Calculated properties

ScZn4Mg11S16 (301) surface (space group I4/mmm, #139) | PBEsol | E_surf 0.66 J m⁻²
LuY2CuO6 (space group P-1), (1-10) surface | r²SCAN | E_surf 0.97 J m⁻²
YAgO2 (space group R-3m), (01-12) surface | r²SCAN | E_surf 0.78 J m⁻²
GaNi4GeSi2 (11-1) surface (space group Pm, #6), spin-unpolarized | r²SCAN+rVV10 | E_surf 2.01 J m⁻²
Re2W3Ta2Sc2 (01-12) surface (space group P-3m1, #164) | r²SCAN+rVV10 | E_surf 3.16 J m⁻²
Tl2Hf8C7 (0001) surface (space group R-3m, #166) | r²SCAN+rVV10 | E_surf 0.70 J m⁻²
MoNiO4 (0001) surface (space group R-3, #148) | r²SCAN+U+rVV10 | E_surf 0.20 J m⁻²
cubic ZrSrO3 (211) surface (space group Pm-3m, #221) | r²SCAN | E_surf 1.40 J m⁻²